Al-site Ba in cubic Al$_3$InP$_4$ (space group P$\bar{4}$3m) (ordered alloy) was studied in DFT-HSE06, where its nearest-neighbour distance d$_{NN}$ of Ba (neighbour: P), charge +2 equals 2.97 angstrom, its off-centre displacement of the Ba atom at charge +2 equals 0.80 angstrom, its nearest-neighbour distance d$_{NN}$ of Ba (neighbour: P), charge 0 equals 2.88 angstrom, its off-centre displacement of the Ba atom at charge 0 equals 0.74 angstrom, its nearest-neighbour distance d$_{NN}$ of Ba (neighbour: P), charge -1 equals 2.91 angstrom and its off-centre displacement of the Ba atom at charge -1 equals 0.40 angstrom.